Simulation summary

When a V_Cu⁰ center (6-fold site) in LaCu7O12 in Im-3 (40-atom cell) is calculated with HISS, the mean density of states in a window of roughly ±0.4 eV centred on EF is 0.128 states/eV per atom. When Ag5Al3 in I4mm is calculated with vdW-DF-C09, the mean density of states in a window of roughly ±0.4 eV centred on EF is 0.257 states/eV per atom. When a V_B⁰ center in Nb4InGaB2 in P-6m2 (32-atom cell) is calculated with r2SCAN meta-GGA, the mean density of states in a window of roughly ±0.4 eV centred on EF is 0.441 states/eV per atom. When a neutral Sc-on-Cu antisite in Sc2Rh4Cu2B in I4/mmm (36-atom cell) is calculated with HISS, the mean density of states in a window of roughly ±0.4 eV centred on EF is 0.170 states/eV per atom. We ran HSE06 hybrid DFT on a neutral H interstitial in Sr2Mg5Si3 in P4mm (30-atom cell) and found that its mean density of states in a window of roughly ±0.4 eV centred on EF is 0.185 states/eV per atom. We ran r2SCAN meta-GGA on a Ga_Mn⁰ center in TaMn4Ga in F-43m (24-atom cell) (remark: doubtful) and found that its mean density of states in a window of roughly ±0.4 eV centred on EF is 0.781 states/eV per atom, its spin polarization ratio near the Fermi energy is 5.96 %, its cell spin magnetic moment is 15.12 Bohr magnetons and its maximum local spin moment is 2.142 Bohr magnetons. When Y4Rh3Pd in P4/mmm is calculated with MS-B86bl, the mean density of states in a window of roughly ±0.4 eV centred on EF is 0.512 states/eV per atom. When a neutral Te vacancy (next to 1 Hf and 2 Nb) in a sheet of Hf2NbTe6 (27-atom cell) is calculated with HISS, the mean density of states in a window of roughly ±0.4 eV centred on EF is 0.255 states/eV per atom. We ran EV93 on Zr3VO in Cmcm and found that its mean density of states in a window of roughly ±0.4 eV centred on EF is 0.822 states/eV per atom, its spin polarization ratio near the Fermi energy is -10.48 % and its maximum local spin moment is 1.644 Bohr magnetons. We ran HSE06 hybrid DFT on D019 Mg3Y in P63/mmc and found that its mean density of states in a window of roughly ±0.4 eV centred on EF is 0.618 states/eV per atom. We ran GGA-PBEsol on Be substituting for Fe in FeB in Cmcm (1 in 12) and found that its mean density of states in a window of roughly ±0.4 eV centred on EF is 0.654 states/eV per atom, its spin polarization ratio near the Fermi energy is -38.20 %, its cell spin magnetic moment is 9.04 Bohr magnetons and its maximum local spin moment is 1.197 Bohr magnetons. When Fe substituting for Pt (12-fold site) in TiPt2CuAl2 in P2/m (1 in 12) is calculated with GGA-PBEsol, the mean density of states in a window of roughly ±0.4 eV centred on EF is 0.494 states/eV per atom, the spin polarization ratio near the Fermi energy is -13.66 % and the maximum local spin moment is 2.179 Bohr magnetons. When a neutral S vacancy in Hf3TiS2Se6 in C2/m (36-atom cell) is calculated with rVV10, the mean density of states in a window of roughly ±0.4 eV centred on EF is 0.407 states/eV per atom. We ran AM05 on a Ni_i⁰ center in PdNiIn2Bi in P3m1 (30-atom cell) and found that its mean density of states in a window of roughly ±0.4 eV centred on EF is 0.493 states/eV per atom. We ran GGA-PBEsol on Zr3TiSb2As2 in P3m1 and found that its mean density of states in a window of roughly ±0.4 eV centred on EF is 0.360 states/eV per atom. We ran MS1 on W2MoReS8 in Imm2 and found that its mean density of states in a window of roughly ±0.4 eV centred on EF is 0.234 states/eV per atom. We ran OFR2 on an In_Al center (5-fold site) in Ti2CoCu3Al2 in Pm (25% In) and found that its mean density of states in a window of roughly ±0.4 eV centred on EF is 0.690 states/eV per atom. We ran HISS on Sc15Mo3N17F in P1 and found that its mean density of states in a window of roughly ±0.4 eV centred on EF is 0.154 states/eV per atom. We ran GGA-PBEsol on a V_Pd⁰ center in Pd2Se3 in R-3c (30-atom cell) and found that its mean density of states in a window of roughly ±0.4 eV centred on EF is 0.522 states/eV per atom. We ran r2SCAN+SOC on a Ga_Zn center (6-fold site) in TaZn2 in P63/mmc (4.17% Ga) (remark: doubtful: the average over energy may be far from the value at the Fermi level itself, and can even change the other way) and found that its mean density of states in a window of roughly ±0.4 eV centred on EF is 0.462 states/eV per atom. When ScPtGa in P-62m is calculated with SCAN, the mean density of states in a window of roughly ±0.4 eV centred on EF is 0.544 states/eV per atom. When a neutral Au vacancy in CaAu2Si2 in I4/mmm (25-atom cell) is calculated with r2SCAN+SOC, the mean density of states in a window of roughly ±0.4 eV centred on EF is 0.302 states/eV per atom. We ran r2SCAN meta-GGA on V substituting for Ta (4-fold site) in Ta2W2S7Te in P1 (1 in 4) and found that its mean density of states in a window of roughly ±0.4 eV centred on EF is 0.393 states/eV per atom, its spin polarization ratio near the Fermi energy is -10.03 %, its cell spin magnetic moment is 1.898 Bohr magnetons and its maximum local spin moment is 1.105 Bohr magnetons. When Hf2Zr2Ta3NbSn4 in C2 is calculated with r2SCAN meta-GGA, the mean density of states in a window of roughly ±0.4 eV centred on EF is 0.510 states/eV per atom.